Calculated properties

Calculations on Ca2AuGa3Al4 [P-4m2] with r2SCAN yield a σ_abs/V for a small spherical nanoparticle in water at λ = 400–700 nm of 9.5 μm²/μm³ and a σ_abs/V for a small spherical nanoparticle in water at λ = 700–1350 nm of 5.7 μm²/μm³. With r2SCAN, we obtain for hexagonal ZrLa3P5 [P6_3/mcm, hexagonal] a σ_abs/V for a small spherical nanoparticle in water at λ = 400–700 nm of 12 μm²/μm³ and a σ_abs/V for a small spherical nanoparticle in water at λ = 700–1350 nm of 5.4 μm²/μm³. With r2SCAN, we obtain for CaSn5 [Immm] a σ_abs/V for a small spherical nanoparticle in water at λ = 400–700 nm of 9.9 μm²/μm³ and a σ_abs/V for a small spherical nanoparticle in water at λ = 700–1350 nm of 2.2 μm²/μm³. With r2SCAN, we obtain for Ni2In-type MnFeGe [P63/mmc] a σ_abs/V for a small spherical nanoparticle in water at λ = 400–700 nm of 17 μm²/μm³ and a σ_abs/V for a small spherical nanoparticle in water at λ = 700–1350 nm of 6.1 μm²/μm³.